## diamond cubic Si (Fd-3m), Al on Si's site next to interstitial Li
HSE06 results
remark: shallow levels aren't counted
only stable charge state: 0 e